DFT results

PBE0-D3(BJ) run on gas-phase reaction Ti(tBu)4 → TiH(tBu)3 + Me2C=CH2 finished: magnitude of the transition state's imaginary frequency = 105 cm-1, C-H distance in the transition state (breaking bond) = 1.959 Å, Ti-C distance in the transition state (breaking bond) = 2.940 Å, Ti-H distance in the transition state (forming bond) = 1.680 Å
PBE0-D3(BJ) run on gas-phase reaction SnMe3(OEt) → SnHMe3 + MeCHO finished: magnitude of the transition state's imaginary frequency = 495 cm-1, C-H distance in the transition state (breaking bond) = 1.389 Å, Sn-O distance in the transition state (breaking bond) = 2.445 Å, Sn-H distance in the transition state (forming bond) = 1.904 Å
PBE0-D3(BJ) run on gas-phase reaction ZnCl(NiPr2) → ZnCl(NHiPr) + propene finished: magnitude of the transition state's imaginary frequency = 950 cm-1, C-H distance in the transition state (breaking bond) = 1.730 Å, N-C distance in the transition state (breaking bond) = 1.560 Å, N-H distance in the transition state (forming bond) = 1.137 Å
PBE0-D3(BJ) run on gas-phase reaction Sn(NEt2)4 + H2S → Sn(NEt2)3(SH) + HNEt2 finished: magnitude of the transition state's imaginary frequency = 725 cm-1, S-H distance in the transition state (breaking bond) = 1.603 Å, Sn-N distance in the transition state (breaking bond) = 2.119 Å, N-H distance in the transition state (forming bond) = 1.332 Å, Sn-S distance in the transition state (forming bond) = 3.862 Å
PBE0-D3(BJ) run on gas-phase reaction MgCp2 + NH3 → MgCp(NH2) + CpH finished: magnitude of the transition state's imaginary frequency = 240 cm-1, N-H distance in the transition state (breaking bond) = 1.765 Å, Mg-C distance in the transition state (breaking bond) = 3.298 Å, C-H distance in the transition state (forming bond) = 1.179 Å, Mg-N distance in the transition state (forming bond) = 1.969 Å
PBE0-D3(BJ) run on gas-phase reaction AlMe2(NEt2) → AlMe2(NHEt) + C2H4 finished: magnitude of the transition state's imaginary frequency = 1197 cm-1, C-H distance in the transition state (breaking bond) = 1.657 Å, N-C distance in the transition state (breaking bond) = 1.530 Å, N-H distance in the transition state (forming bond) = 1.172 Å
PBE0-D3(BJ) run on gas-phase reaction P(NEt2)3 + NH3 → P(NH2)(NEt2)2 + HNEt2 finished: magnitude of the transition state's imaginary frequency = 111 cm-1, N-H distance in the transition state (breaking bond) = 2.185 Å, P-N distance in the transition state (breaking bond) = 2.256 Å, N-H distance in the transition state (forming bond) = 1.013 Å, P-N distance in the transition state (forming bond) = 1.843 Å
PBE0-D3(BJ) run on gas-phase reaction MoO2F2 + SiH4 → MoO2HF + SiH3F finished: magnitude of the transition state's imaginary frequency = 240 cm-1, Si-H distance in the transition state (breaking bond) = 1.706 Å, Mo-F distance in the transition state (breaking bond) = 2.088 Å, Mo-H distance in the transition state (forming bond) = 1.833 Å, F-Si distance in the transition state (forming bond) = 1.852 Å
PBE0-D3(BJ) run on gas-phase reaction Hf(NHMe)(NMe2)3 → HfH(NMe2)3 + HN=CH2 finished: magnitude of the transition state's imaginary frequency = 169 cm-1, C-H distance in the transition state (breaking bond) = 2.369 Å, Hf-N distance in the transition state (breaking bond) = 2.414 Å, Hf-H distance in the transition state (forming bond) = 1.920 Å
PBE0-D3(BJ) run on the gas-phase reaction Ta((CH3)3CN)(N(CH3)2)3 → TaH((CH3)3CN)(N(CH3)2)2 + CH3NCH2 finished: magnitude of the transition state's imaginary frequency = 145 cm-1, C-H distance in the transition state (breaking bond) = 2.069 Å, Ta-N distance in the transition state (breaking bond) = 2.394 Å, Ta-H distance in the transition state (forming bond) = 1.871 Å
PBE0-D3(BJ) run on gas-phase reaction AsH2(NEt2) → AsH3 + EtN=CHMe finished: magnitude of the transition state's imaginary frequency = 678 cm-1, C-H distance in the transition state (breaking bond) = 2.267 Å, As-N distance in the transition state (breaking bond) = 1.961 Å, As-H distance in the transition state (forming bond) = 1.997 Å
PBE0-D3(BJ) run on gas-phase reaction TiEt4 + NH3 → TiEt3(NH2) + C2H6 finished: magnitude of the transition state's imaginary frequency = 1338 cm-1, N-H distance in the transition state (breaking bond) = 1.274 Å, Ti-C distance in the transition state (breaking bond) = 2.373 Å, C-H distance in the transition state (forming bond) = 1.442 Å, Ti-N distance in the transition state (forming bond) = 2.094 Å
PBE0-D3(BJ) run on the gas-phase reaction Mo(NtBu)2(NMe2)2 → Mo(NtBu)2H(NMe2) + MeN=CH2 finished: magnitude of the transition state's imaginary frequency = 226 cm-1, C-H distance in the transition state (breaking bond) = 1.799 Å, Mo-N distance in the transition state (breaking bond) = 2.424 Å, Mo-H distance in the transition state (forming bond) = 1.792 Å
PBE0-D3(BJ) run on gas-phase reaction Al(NEt2)3 + NH3 → Al(NH2)(NEt2)2 + HNEt2 finished: magnitude of the transition state's imaginary frequency = 1314 cm-1, N-H distance in the transition state (breaking bond) = 1.264 Å, Al-N distance in the transition state (breaking bond) = 1.956 Å, N-H distance in the transition state (forming bond) = 1.372 Å, Al-N distance in the transition state (forming bond) = 1.949 Å
PBE0-D3(BJ) run on gas-phase reaction Hf(NEt2)4 + H2O → Hf(NEt2)3(OH) + HNEt2 finished: magnitude of the transition state's imaginary frequency = 531 cm-1, O-H distance in the transition state (breaking bond) = 1.110 Å, Hf-N distance in the transition state (breaking bond) = 2.219 Å, N-H distance in the transition state (forming bond) = 1.436 Å, Hf-O distance in the transition state (forming bond) = 2.335 Å
PBE0-D3(BJ) run on gas-phase reaction Si2H6 + H2O → SiH2(SiH3)(OH) + H2 finished: magnitude of the transition state's imaginary frequency = 1184 cm-1, O-H distance in the transition state (breaking bond) = 1.114 Å, Si-H distance in the transition state (breaking bond) = 1.779 Å, H-H distance in the transition state (forming bond) = 1.162 Å, Si-O distance in the transition state (forming bond) = 1.872 Å
PBE0-D3(BJ) run on gas-phase reaction Ir(iPr-amd)(C2H4)2 + NH3 → Ir(NH2)(C2H4)2 + HiPr-amd, iPr-amd: N,N'-diisopropylacetamidinato finished: magnitude of the transition state's imaginary frequency = 1133 cm-1, N-H distance in the transition state (breaking bond) = 1.262 Å, Ir-N distance in the transition state (breaking bond) = 3.107 Å, N-H distance in the transition state (forming bond) = 1.304 Å, Ir-N distance in the transition state (forming bond) = 2.063 Å
PBE0-D3(BJ) run on gas-phase reaction VMe4 + NH3 → VMe3(NH2) + CH4 finished: magnitude of the transition state's imaginary frequency = 1342 cm-1, N-H distance in the transition state (breaking bond) = 1.302 Å, V-C distance in the transition state (breaking bond) = 2.282 Å, C-H distance in the transition state (forming bond) = 1.396 Å, V-N distance in the transition state (forming bond) = 2.025 Å
PBE0-D3(BJ) run on the gas-phase reaction Sn(iPr)(NMe2)3 → SnH(NMe2)3 + propene finished: magnitude of the transition state's imaginary frequency = 876 cm-1, C-H distance in the transition state (breaking bond) = 1.770 Å, Sn-C distance in the transition state (breaking bond) = 2.405 Å, Sn-H distance in the transition state (forming bond) = 1.916 Å
PBE0-D3(BJ) run on gas-phase reaction ZnH2 → Zn + H2 finished: magnitude of the transition state's imaginary frequency = 899 cm-1, shortest Zn-H distance in the transition state (breaking bond) = 1.614 Å, longest Zn-H distance in the transition state (breaking bond) = 1.804 Å, H-H distance in the transition state (forming bond) = 1.639 Å
PBE0-D3(BJ) run on gas-phase reaction Zr(OMe)4 + NH3 → Zr(NH2)(OMe)3 + MeOH finished: magnitude of the transition state's imaginary frequency = 644 cm-1, N-H distance in the transition state (breaking bond) = 1.387 Å, Zr-O distance in the transition state (breaking bond) = 2.258 Å, O-H distance in the transition state (forming bond) = 1.124 Å, Zr-N distance in the transition state (forming bond) = 2.256 Å
PBE0-D3(BJ) run on gas-phase reaction Al(EtCp)Cl2 → Al(CH3)Cl2 + cyclo[C(CH2)CHCHCHCH] (remark: a bond opens before this saddle, over an unknown barrier) finished: magnitude of the transition state's imaginary frequency = 375 cm-1, C-C distance in the transition state (breaking bond) = 2.203 Å, Al-C distance in the transition state (breaking bond) = 2.215 Å, Al-C distance in the transition state (forming bond) = 2.099 Å
PBE0-D3(BJ) run on the gas-phase reaction Si(NHiPr)(OMe)3 → SiH(OMe)3 + HN=CMe2 finished: magnitude of the transition state's imaginary frequency = 560 cm-1, C-H distance in the transition state (breaking bond) = 1.910 Å, Si-N distance in the transition state (breaking bond) = 1.874 Å, Si-H distance in the transition state (forming bond) = 1.636 Å
PBE0-D3(BJ) run on the gas-phase reaction AlH2(SiH3) → AlH + SiH4 finished: magnitude of the transition state's imaginary frequency = 429 cm-1, Al-H distance in the transition state (breaking bond) = 1.790 Å, Al-Si distance in the transition state (breaking bond) = 2.435 Å, Si-H distance in the transition state (forming bond) = 1.786 Å
PBE0-D3(BJ) run on gas-phase reaction SiH3(OEt) → SiH3(OH) + C2H4 finished: magnitude of the transition state's imaginary frequency = 1842 cm-1, C-H distance in the transition state (breaking bond) = 1.335 Å, O-C distance in the transition state (breaking bond) = 1.975 Å, O-H distance in the transition state (forming bond) = 1.330 Å
PBE0-D3(BJ) run on gas-phase reaction GaMe2(OMe) → GaHMe2 + HCHO finished: magnitude of the transition state's imaginary frequency = 174 cm-1, C-H distance in the transition state (breaking bond) = 1.995 Å, Ga-O distance in the transition state (breaking bond) = 2.237 Å, Ga-H distance in the transition state (forming bond) = 1.632 Å
PBE0-D3(BJ) run on gas-phase reaction Ru(acac)3 + HF → RuF(acac)2 + Hacac, acac: acetylacetonato finished: magnitude of the transition state's imaginary frequency = 154 cm-1, F-H distance in the transition state (breaking bond) = 0.983 Å, Ru-O distance in the transition state (breaking bond) = 2.775 Å, O-H distance in the transition state (forming bond) = 1.397 Å, Ru-F distance in the transition state (forming bond) = 2.448 Å
PBE0-D3(BJ) run on the gas-phase reaction Ir(hfac)(C2H4)2 + H2 → IrH(C2H4)2 + Hhfac, hfac: hexafluoroacetylacetonato finished: magnitude of the transition state's imaginary frequency = 858 cm-1, H-H distance in the transition state (breaking bond) = 1.032 Å, Ir-O distance in the transition state (breaking bond) = 3.077 Å, O-H distance in the transition state (forming bond) = 1.288 Å, Ir-H distance in the transition state (forming bond) = 1.672 Å
PBE0-D3(BJ) run on the gas-phase reaction AlCl2(OEt) → AlCl2(OH) + C2H4 finished: magnitude of the transition state's imaginary frequency = 1805 cm-1, C-H distance in the transition state (breaking bond) = 1.331 Å, O-C distance in the transition state (breaking bond) = 1.972 Å, O-H distance in the transition state (forming bond) = 1.326 Å
ωB97M-V run on gas-phase reaction Fe(acac)3 + HF → FeF(acac)2 + Hacac, acac: acetylacetonato (remark: a ground state's spin is unsure) finished: magnitude of the transition state's imaginary frequency = 358 cm-1, F-H distance in the transition state (breaking bond) = 1.181 Å, Fe-O distance in the transition state (breaking bond) = 2.505 Å, O-H distance in the transition state (forming bond) = 1.145 Å, Fe-F distance in the transition state (forming bond) = 2.092 Å
PBE0-D3(BJ) run on gas-phase reaction Ta(NMe2)5 → TaH(NMe2)4 + MeN=CH2 finished: magnitude of the transition state's imaginary frequency = 166 cm-1, C-H distance in the transition state (breaking bond) = 2.053 Å, Ta-N distance in the transition state (breaking bond) = 2.516 Å, Ta-H distance in the transition state (forming bond) = 1.838 Å
PBE0-D3(BJ) run on gas-phase reaction MoEt6 → MoHEt5 + C2H4 finished: magnitude of the transition state's imaginary frequency = 85 cm-1, C-H distance in the transition state (breaking bond) = 2.303 Å, Mo-C distance in the transition state (breaking bond) = 3.015 Å, Mo-H distance in the transition state (forming bond) = 1.641 Å